Computed values

Within r2SCAN+rVV10, an isolated slab with 8 metal-atom layers built from bulk ferroelectric Pca21 HfO2 in the (101) orientation (polar c axis, coverage of 1 H2O per 36 Å² on each face) (remark: not checked against measurements; it may have no barrier to the lower form; only metastable) is found to have a mean cation Bader charge in cation layer 7 (counted from the polarization's positive face) of 2.65 e and a mean cation Bader charge in cation layer 8 (counted from the polarization's positive face) of 2.63 e. an unsupported (110) nanosheet comprising 8 cationic layers of m-Hf0.5Zr0.5O2 (P21/c) (bare, with alternating planes of hafnium and zirconium) was studied in r2SCAN+rVV10 (remark: not checked against measurements), where its mean cation Bader charge in cation layer 7 (counted from the face with the higher vacuum level) equals 2.64 e and its mean cation Bader charge in cation layer 8 (counted from the face with the higher vacuum level) equals 2.58 e.